Simulation summary

Task: estimate the PBEsol result for In2Cu3SnSb3 (space group Cm) (uniaxial [010] strain of +1.5%).
Answer: tension-positive uniaxial stress 0.398 GPa

Q: What does PBEsol give for MnAl3 (space group P4_2/mnm) (under biaxial strain of -0.8% in the (001) plane)?
A: The electronic density of states near the Fermi level (within about 0.4 eV) is 0.402 states/eV per atom, the spin polarisation near the Fermi level is 30.75 %, the highest spin magnetic moment among all atomic sites is 0.942 Bohr magnetons, the strain-induced change in total energy is 1.151 meV atom⁻¹ and the average in-plane stress (tensile positive) is -1.210 GPa.

Q: What does vdW-DF2 give for SrSiS3 (space group Pm-3m)?
A: The Poisson's ratio (Hill) is 0.261, the polycrystalline longitudinal sound velocity is 5.528 km s⁻¹, the isotropic aggregate V_S is 3.145 km s⁻¹ and the Debye temperature Θ_D from the average sound velocity is 366.7 K.

Q: What does HSE06 give for K2PdHg2Cl8 (space group C2/m)?
A: The theoretical density is 3.786 g/cc, the average nearest-neighbor distance is 2.467 Å, the cell length a is 11.36 Å, the unit-cell parameter b is 6.916 Å, the c-axis lattice parameter is 10.12 Å and the conventional unit-cell parameter β is 106.4 degrees.